DFT results

Q: What does HSE06 on r2SCAN+rVV10 geometries give for Sn-substituted anatase TiO2 (6 Sn on Ti sites per 8 formula units) (one quasi-random cell, stress-free, space group C2/m) (remark: not checked against measurements)?
A: The computed band gap is 4.19 eV.